Computed values

1. monoclinic zirconium(IV) oxide [P2₁/c, #14], Cu_Zr, charge 0, spin 1/2, about C1 symmetry, nucleus: Zr with 7 O at 2.05 to 2.28 Å, 2.11 Å from the atom with the most spin: DD-PBE0 on HSE06 geometries (remark: hardly checked against measurements for such a metal; the isotropic part is numerically unsure by about 3 MHz; the isotropic part lacks core polarization) isotropic hyperfine parameter a for zirconium-91 11.0 MHz